DFT results

Crystal & Symmetry & Case & Theory & Remark & Result \\
\hline
nitrogen dangling bond with three Ga neighbours plus an added H atom, near the interface of Si$_3$N$_4$ grown on the polar faces of GaN & - & 1.1 Å into the GaN from interface 2, the N face, (000-1), of GaN against Si3N4 & r2SCAN & one site in one model; a lower structure may be missing; not checked against measurements & E$_b$ (>0 bound) vs. interstitial H at 4.9 Å in GaN, E$_F$ = E$_{VBM}$(GaN) 1.69 eV; hydrogen binding energy (> 0 if bound) relative to the interstitial 4.9 Å within GaN, E$_F$ at mid-gap of GaN 2.59 eV; H binding energy, interstitial reference 4.9 Å into the GaN (positive = bound), n-type limit with E$_F$ at the GaN CBM 2.59 eV \\
hydrogenated amorphous silicon carbonitride (SiCN:H) with 21% H (modelled as Si46N32C26H28) & - & reaction Si-C + H2 → Si-H + H-C of one molecule with one Si-C bond, at one 1.9 Å bond picked for a low product, with the attacked Si bonded to 2 N and 2 C, and the leaving C to 3 Si at angles of 110° and 117° to the bond & PBE0-D3(BJ) on r2SCAN+rVV10 geometries & the same calculation in r2SCAN+rVV10 missed its lab check on reaction energies; the glass is a bond-switching model; other bonds change too; this glass's gap and easiest reactions may be those of defects & ΔE$_r$ with respect to the isolated gas molecule and the empty glass host (exothermic if < 0) -1.77 eV \\
Si(111), with one OH on each top Si atom & - & Zr atom (in Cl3Zr; bonded to 3 Cl, and to 3 O of the surface) of reacted ZrCl4 (split into Cl3Zr (on O) and Cl (with no bond to the surface)), coverage 0.87 per nm² & PBEsol ΔSCF on r2SCAN+rVV10 geometries & its lab check passed, but had no case like this; an idealized termination; its calibration, in a metal, may not carry over; other products may be lower; less sure, as electrons probably drifted into a level that the hole pulls down; less sure for a transition metal in a compound & Zr 3d5/2 core-level binding energy (CLBE, from the surface's pre-adsorption vacuum level, aligned to one measured peak) 186.50 eV \\
Sn/1T-PtSe$_2$ monolayer (single adatom) & - & - & r2SCAN+rVV10 & relaxed in another spin state, of nearly the same energy; may depend on the cell and k-mesh & shortest distance to an Se atom at the transition state of the lowest-barrier hop 2.75 Å; z$_{TS}$ − z$_{top}$(clean) for the lowest-barrier hop 2.07 Å; Bader charge at the saddle point of the lowest-barrier hop 0.60 e; magnitude of the adatom's Hirshfeld spin moment at the transition state of the lowest-barrier hop 0.60 Bohr magnetons \\
near-interface In_As in the HfO$_2$/In-terminated InAs(001) system & - & 5.0 Å into the InAs from interface 2, the lower cation-terminated (001) face of InAs against HfO2, at a site bonded to 4 In & HSE06 & one site in one model; one charge is only metastable; includes a wider rearrangement of the stack; this method missed its lab check; includes rebonding & defect transition level above the valence band of InAs for charge +3 → +2, without lattice relaxation after the transition 0.38 eV; E$_{rel}$ (q: +3 → +2, after the vertical transition) 0.56 eV; defect transition level above the valence band of InAs for charge +2 → +3, without lattice relaxation after the transition -0.59 eV; E$_{rel}$ (q: +2 → +3, after the vertical transition) 0.41 eV; 1D configuration coordinate offset ΔQ, charge states +3/+2 23.3 amu^½ Å \\
amorphous indium gallium zinc oxide with an atomic ratio of In:Ga:Zn = 1:3:2 & - & Zn atom (bonded to 4 O at 1.94 to 2.00 Å), defect-free, quenched sample 8 & r2SCAN & such values missed their lab check; a learned potential made the glass; the sign means little, as η is near 1 & ⁶⁷Zn NMR quadrupolar coupling parameter C_Q 6.9 MHz; EFG asymmetry parameter η 0.92 \\
amorphous indium gallium zinc oxide with an atomic ratio of In:Ga:Zn = 3:2:1 & - & Ga atom (bonded to 4 O at 1.82 to 1.88 Å), defect-free, quenched sample 7 & HSE06 on r2SCAN geometries & such values missed their lab check; a learned potential made the glass & ⁷¹Ga quadrupolar coupling constant C_Q -22.0 MHz \\
splitting of surface-bound CH$_3$CH$_2$OH into surface-bound CH$_3$CHOH and one hydrogen adatom on ruthenium (0001) precovered with methylcyclopentadienyl at an areal density of 1.9 nm⁻² & - & 1.59 nm² cell & harmonic transition-state theory on r2SCAN+rVV10//rev-vdW-DF2 & the same calculation in rev-vdW-DF2 missed its lab check on clean surfaces' barriers; any barrier to entering the layer is left out & log10(s$_r$) at 300 °C, with s$_r$ the reactive sticking coefficient without blocking by the layer -3.1 \\
bare Mo(110) & - & band of the C-C stretch of CH bonded to two C, Mo and Pt (mixed with the bend of CH bonded to two C and three Mo; the higher in wavenumber of 2 such; one mode per cell) at the reacting site after the step Pt(MeCp)Me3 → Pt(MeCp)Me2* + Me*, 1.1 nm² cell & r2SCAN+rVV10 & not checked against measurements; other bonds also changed, which the equation doesn't show; the product may have lower forms & I$_{IR}$ per cell (E ⊥ surface) 0.3 km/mol \\
6-cation-layer unsupported (101) slab of anatase TiO$_2$ (space group I41/amd) & - & 2×1 cell, bare, doped with 1 Hf for Ti per 39 Å² cell, dopants in the outermost cation layer & one-shot HSE06 on r2SCAN+rVV10 orbitals and geometries & not checked against measurements; one-shot gaps come out too wide in this compound; the k-mesh can miss a band edge & E$_{vac}$ − E$_{CBM}$ at the surface near the dopants 4.42 eV; χ (surface far from the dopants) 4.27 eV; theoretical E$_g$ (counting any surface states) 4.13 eV \\
bixbyite In$_2$O$_3$ & - & Mg–vacancy complex (Mg$_{\mathrm{In}}$–Vac$_{\mathrm{In}}$), on the In site with 6 O neighbours at a mean 2.18 Å and the In site with 6 O neighbours at a mean 2.19 Å, net spin 4 μB at charge +2 and 3 μB at charge +1 & r2SCAN & the same atoms are lower as another defect; one charge would lose its carrier to a band; such energies were too low in their lab check & vertical PL energy, conduction band electron captured by the defect at q = +2 1.42 eV \\
GaN & - & Be–vacancy complex (Be$_{\mathrm{Ga}}$–Vac$_{\mathrm{Ga}}$), net spin 2 μB at charge -2 and 1 μB at charge -3 & HISS + one-dimensional multiphonon theory with HSE06 coupling & the pair isn't bound at some charges; such values missed their lab check badly, and real capture can be far faster & electron capture cross section by direct multiphonon emission at 300 K for the defect in charge state -2 8.6e-22 cm² \\
GaAlSb$_2$ & No. 115 & S incorporated on the Sb sublattice (S$_{\mathrm{Sb}}$), an ordered alloy, in the growth that favours it most, with chemical potentials relative to the elements of -2.06 eV for S and -0.41 eV for Sb & r2SCAN+rVV10 with HSE06 band edges + a hydrogenic model with r2SCAN's band mass & not checked against measurements & ΔE$_f$(q = 0) with the Fermi energy at the VBM 1.73 eV \\
cubic SrTiO$_3$ & No. 221 & Li in an interstitial position (Li$_{\mathrm{i}}$) & r2SCAN with HSE06 band edges + a hydrogenic model with r2SCAN's band mass & a lower state may be missing; the host's gap is unsure & (0/+) thermodynamic transition level above the valence band edge 3.33 eV; (0/+) thermodynamic transition level below the conduction band edge 0.00 eV \\
an N vacancy near the interface of SiO2 on the polar faces of Al0.25Ga0.75N & - & 5.9 Å into the Al0.25Ga0.75N from interface 2, the N face, (000-1), of Al0.25Ga0.75N against SiO2, at a site bonded to 2 Al + 2 Ga, Fermi level at the VBM of Al0.25Ga0.75N, against N2 molecules & HSE06 & one site in one model; not converged with the cell's size; an unsure charge correction; not checked against measurements & formation energy, charge state +3 -0.52 eV; formation energy, charge state +2 0.59 eV \\
InGaZnO$_4$ & No. 10 & Mg–W complex (Mg$_{\mathrm{Zn}}$–W$_{\mathrm{In}}$), Ga and Zn ordered in rows, charge +2, spin 1/2, on the In site with 6 O at a mean 2.19 Å, about C1 symmetry, nucleus: O with 1 W at 2.01 Å, 1 Zn at 2.06 Å and 2 In at 2.22 to 2.24 Å, 2.01 Å from the atom with the most spin, the higher in isotropic coupling's size of 2 such & HSE06 & sensitive to the k-mesh & ¹⁷O hyperfine coupling (A$_{xx}$ + A$_{yy}$ + A$_{zz}$)/3 -3.98 MHz; A$_{dip}$(¹⁷O) (A∥ = A$_{iso}$ + 2A_dip) -5.26 MHz; electric quadrupole interaction constant eQV_zz/h of O-17 -0.94 MHz; EFG asymmetry parameter η 0.87; integrated spin magnetization in the atom's Voronoi volume 0.042 electrons; integrated p spin density inside the atomic PAW sphere 0.012 electrons \\
bare (101) surface of anatase TiO$_2$ & - & reaction Zr(NMe2)4 → Zr(NMe2)3* + NMe2* (dissociative adsorption), 1.16 nm² cell & r2SCAN+rVV10 & crowded by its periodic images; the saddle covers only a later part of the step & TS bond length of the new Zr-O bond 2.05 Å; TS bond length of the new N-Ti bond 1.99 Å; saddle-point distance R(Zr···N) of the bond broken in the reaction 2.83 Å \\
the reaction HI* + O* → OH* + I* on Si-terminated HfSi(210) (axes b < c < a) & - & - & optB88-vdW//rev-vdW-DF2 & not checked against measurements & reaction energy at infinite separation of the adsorbed species -0.63 eV \\
Si$_{28}$B$_{24}$N$_{54}$C$_8$H$_{10}$ model of amorphous SiBCN with 8 at.% hydrogen & - & one NO molecule, at one cell's lowest site, centred 2.7 Å from the nearest atom of the undisturbed glass, closest contact O to H 2.48 Å, at rest & r2SCAN+rVV10 & the glass is a bond-switching model; the search can miss sites where the gas takes an electron or reacts; for the intact gas, which may also react with the glass & ω$_{harm}$ of the guest (highest mode, fixed host) 1890 cm^-1; ω$_{harm}$ of the guest (2nd highest mode, fixed host) 230 cm^-1; 3rd highest harmonic vibrational wavenumber of the guest in the rigid glass 140 cm^-1; 4th largest harmonic wavenumber of the guest species with the host immobilized 120 cm^-1; 5th largest harmonic wavenumber of the guest species with the host immobilized 100 cm^-1; 6th largest harmonic wavenumber of the guest species with the host immobilized 50 cm^-1 \\
2H-MoS$_2$ & No. 194 & C–W complex (C$_{\mathrm{S}}$–W$_{\mathrm{Mo}}$), 2H polytype, at the measured lattice, charge 0, Cs symmetry & PBEsol & - & C-W bond distance at the defect site 2.020 Å \\
W on In's site near the interface of amorphous HfO2 on amorphous In3GaZn2O8 & - & 0.7 Å into the amorphous In3GaZn2O8 from interface 2, at a site bonded to 6 O, Fermi level at the VBM of amorphous In3GaZn2O8, against bcc W and tetragonal In & HSE06 & one site in one model; not converged with the cell's size; a hybrid's energy for a metal is a doubtful reference; not checked against measurements & formation energy, charge state +2 -5.14 eV \\
clean strained-Si (001) surface (2×1, +3.0% in-plane strain) & - & neutral Al atom on Si's site, 2.51 nm² cell & r2SCAN+rVV10 & a bare dimer is flat rather than buckled in some state; includes a rearrangement of the surface; on this stretched face a flat dimer may be lower; the reference has a trapped carrier, so it depends on that one's depth & mean aluminum–host bond length in the fourth atomic layer under a dimer row 2.69 Å \\
5-layer MoSe$_2$ stack with AbA CaC AbA BcB CaC stacking & - & sites lettered from the bottom, anions in capitals & r2SCAN+rVV10 & not checked against measurements & conduction band edge E$_c$ at 0.56 of the Γ–K distance from the zone center, relative to the vacuum level on the upper side -4.232 eV; proportion of the conduction-band-edge state localised in layer 1 from the bottom 14 %; proportion of the conduction-band-edge state localised in layer 2 from the bottom 41 %; proportion of the conduction-band-edge state localised in layer 3 from the bottom 31 %; proportion of the conduction-band-edge state localised in layer 4 from the bottom 12 %; proportion of the conduction-band-edge state localised in layer 5 from the bottom 2 % \\
GaP & - & Mg–vacancy complex (Mg$_{\mathrm{Ga}}$–Vac$_{\mathrm{P}}$), charge -3, spin 1/2, about Cs symmetry, nucleus: P with 4 Ga at 2.35 to 2.51 Å, 2.51 Å from the atom with the most spin, mean of 2 alike & DD-PBE0 on HSE06 geometries & - & integrated spin magnetization in the atom's Voronoi volume 0.081 electrons \\